DFT results

[hybrid DFT (HSE06)] wolframite-type TaGaO4: shortest distance from Ta to its first shell of neighbours = 1.897 Å, longest distance from Ta to its first shell of neighbours = 2.117 Å
[DFT (r2SCAN)] M-type TaLuO4: shortest distance from Ta to its first shell of neighbours = 1.862 Å, longest distance from Ta to its first shell of neighbours = 1.941 Å
[DFT (r2SCAN)] NbTa2CN2 (space group Pm, monoclinic): shortest distance from Ta to its first shell of neighbours = 2.030 Å, longest distance from Ta to its first shell of neighbours = 2.186 Å